Within r2SCAN+rVV10, the etch step (*C)SiH3 + *Si-H → *C-*Si + SiH4(g), where the two that stay were already bonded before the step (SiH4 leaving, with a neighbour's H; once the site has reacted with 2 H2) on 4H-SiC(0001) surface with each topmost Si atom terminated by one H atom (in-plane cell area of 0.98 nm²) (remark: on the hexagonally stacked one of this polytype's two terraces) is found to have an E_HOMO (slab, before reaction, vs. vacuum) of -6.03 eV, a lowest unoccupied orbital energy of the initial slab on the absolute vacuum scale of -3.22 eV and a difference in outward supercell dipole between the transition state and the starting surface (TS minus surface) of 0.21 e Å.
The reaction O-H* + O-Ti(OH)3* → (O)2Ti(OH)2* + H2O (condensation; following O-H* + TiCl4 → O-TiCl3* + HCl and then O-TiCl3* + H2O → O-TiCl2(OH)* + HCl and then O-TiCl2(OH)* + H2O → O-TiCl(OH)2* + HCl and then O-TiCl(OH)2* + H2O → O-Ti(OH)3* + HCl; the grafted Ti is bonded to one O and two OH of the surface) on hydroxylated α-Al2O3(0001), with 15.3 bridging OH per nm² (simulation cell of area 1.37 nm²) was studied in r2SCAN+rVV10, where its ε_HOMO of the product slab relative to the vacuum level after removal of any volatile product equals -6.12 eV, its slab LUMO energy relative to vacuum after the reaction step (any gaseous product removed) equals -1.75 eV and its change in slab dipole per cell along the outward normal from before to after the step, once any volatile product has left equals -0.11 e Å.